the reaction CH3CHCH2* → CH3CCH2* + H* on Al-terminated γ-TiAl(110) by r2SCAN+rVV10//rev-vdW-DF2 (remark: not checked against measurements; the slab's lower magnetic state isn't used) => reaction energy (each species adsorbed separately) -0.50 eV
hydroxylated wurtzite ZnO(0001), with 5.6 bridging OH per nm², O atom (in CH3O3S; bonded to S, and to Zn of the surface; accepting an H bond from O; one of 3 alike) of the adsorbed product of the step OH* + MeSO3H → O3SMe* + H2O, coverage 0.92 per nm² by r2SCAN on r2SCAN+rVV10 geometries (remark: the slab has an unscreened polarization field; the product may have lower forms) => Bader charge of O (ground state) -1.36 e, Bader charge of O (with the core hole, counting its charge) -0.78 e, adsorbate's gain of Bader electrons with the core hole (which overstates the charge transfer) 0.17
I loss from SiCl3I* to give SiCl3* and I* on Si-terminated C49-TiSi2(021) (a axis shortest, b axis longest) by harmonic transition-state theory on RPBE//rev-vdW-DF2 => log10 of the backward rate constant in s⁻¹ (300 °C, per site at unit coverages) 1.1, log10 of the reaction probability per collision from the gas (300 °C) -9.9
amorphous oxide of In and Ga in the atomic ratio 1:5, O atom (bonded to 3 Ga; 2.64 Å from the defect) at an O vacancy (charge +2; the missing O was bonded to 3 Ga; nearest metals Ga at 2.0 Å, Ga at 2.2 Å, Ga at 2.3 Å, Ga at 3.2 Å and Ga at 3.9 Å) by LAK on r2SCAN geometries (remark: such values missed their lab check; a learned potential made the glass) => quadrupole coupling C_Q of ¹⁷O 6.00 MHz
organosilicate glass (SiCOH) with 25% of the bridging O atoms replaced by CH2 (Si32C16O48H32 supercell), one NO molecule, bottleneck in one amorphous cell, ringed by 7 Si, 1 C and 6 O atoms, centred 2.06 Å from the closest atom of the unperturbed matrix, shortest contact d(O–H) = 2.13 Å by transition-state theory on r2SCAN+rVV10 (remark: not checked against measurements; the glass is a bond-switching model; the search can miss sites where the gas takes an electron or reacts; uncertain by an order of magnitude or more; a real film may be far more permeable) => log10 of the permeability in mol/(m s Pa) (that cell's, dilute gas, 25 °C) -29.0, log10 of the permeability in mol/(m s Pa) (that cell's, dilute gas, 200 °C) -23.9, log10 of the permeability in mol/(m s Pa) (that cell's, dilute gas, 400 °C) -21.2
Pt (space group Fm-3m), Pd on Pt's site at the coherent twin boundary on (111) by RPBE on r2SCAN geometries (remark: not checked against measurements) => segregation energy (on the site nearest the fault plane, negative if bound) -0.004 eV, segregation energy (on the lowest site near the fault, negative if bound) -0.011 eV
Cu (space group Fm-3m), free-standing 0.92 nm diameter [100] nanowire, 21 atoms per repeat by RPBE on rescaled r2SCAN geometries => density of states at the Fermi level 0.363 states/(eV atom)
cubic C (space group No. 227), Pd(C) defect, defect charge -1, spin magnetic moment 3 μB by HSE06 (partly with r2SCAN force constants) + T-matrix (remark: not checked against measurements; leaves out scattering by the defect's spin or reorientation; from a small supercell, whose images affect the defect strongly) => resonant phonon-scattering frequency 5.7 THz